{"formula": "Mg2Au", "sg": "Pnma", "case": "r²SCAN geometry, b < a < c setting", "xc": "r2SCAN+SOC + Boltzmann transport with a constant mean free path", "remark": "not checked against measurements", "transverse orbital magnetoresistance Δρ/ρ (averaged over three axes, with field times mean free path at 100 T nm) [%]": 4.5, "transverse orbital magnetoresistance Δρ/ρ (averaged over three axes, with field times mean free path at 1000 T nm) [%]": 80, "longitudinal orbital magnetoresistance Δρ/ρ (averaged over three axes, with field times mean free path at 100 T nm) [%]": 1.9, "longitudinal orbital magnetoresistance Δρ/ρ (averaged over three axes, with field times mean free path at 1000 T nm) [%]": 24}
{"formula": "LaPd2Si2", "sg": "I4/mmm", "case": "r2SCAN-relaxed structure", "xc": "HSE06 + Boltzmann transport with a constant mean free path", "remark": "not checked against measurements", "transverse orbital magnetoresistance Δρ/ρ (averaged over three axes, with field times mean free path at 100 T nm) [%]": 0.73, "transverse orbital magnetoresistance Δρ/ρ (averaged over three axes, with field times mean free path at 1000 T nm) [%]": 19, "longitudinal orbital magnetoresistance Δρ/ρ (averaged over three axes, with field times mean free path at 100 T nm) [%]": 0.23, "longitudinal orbital magnetoresistance Δρ/ρ (averaged over three axes, with field times mean free path at 1000 T nm) [%]": 9.6}
{"formula": "BaPt2Cd4", "sg": "P42/mnm", "case": "r2SCAN structure", "xc": "HSE06 + Boltzmann transport with a constant mean free path", "remark": "not checked against measurements", "transverse orbital magnetoresistance Δρ/ρ (averaged over three axes, with field times mean free path at 100 T nm) [%]": 4.1, "transverse orbital magnetoresistance Δρ/ρ (averaged over three axes, with field times mean free path at 1000 T nm) [%]": 76, "longitudinal orbital magnetoresistance Δρ/ρ (averaged over three axes, with field times mean free path at 100 T nm) [%]": 1.5, "longitudinal orbital magnetoresistance Δρ/ρ (averaged over three axes, with field times mean free path at 1000 T nm) [%]": 26}
{"formula": "Mg5Hg3", "sg": "P63/mcm", "case": "r2SCAN-relaxed structure", "xc": "HSE06 + Boltzmann transport with a constant mean free path", "remark": "not checked against measurements", "transverse orbital magnetoresistance Δρ/ρ (averaged over three axes, with field times mean free path at 100 T nm) [%]": 6.5, "transverse orbital magnetoresistance Δρ/ρ (averaged over three axes, with field times mean free path at 1000 T nm) [%]": 100, "longitudinal orbital magnetoresistance Δρ/ρ (averaged over three axes, with field times mean free path at 100 T nm) [%]": 3.3, "longitudinal orbital magnetoresistance Δρ/ρ (averaged over three axes, with field times mean free path at 1000 T nm) [%]": 34}